Computed values

Formula & Space group & Case & Functional & Result \\
\hline
Rh$_{2}$Cu(101) & I4/mcm & 7.3-Å-thick slab & PBE & N(E) within ~0.2 eV of E$_{F}$ 1.609 states/eV per atom; highest spin moment of any atom 0.001 Bohr magnetons \\
Ta$_{2}$NbSi$_{6}$ & C222 & - & PBEsol & N(E) within ~0.2 eV of E$_{F}$ 0.373 states/eV per atom \\
α-AgF2 & Pbca & sheet, 2 layers & r2SCAN+rVV10 & N(E) within ~0.2 eV of E$_{F}$ 0.516 states/eV per atom \\
HfSn$_{2}$ & - & (0001)-cut slab, t ≈ 13 Å, outermost Sn atoms replaced with Pb & PBEsol & N(E) within ~0.2 eV of E$_{F}$ 0.676 states/eV per atom \\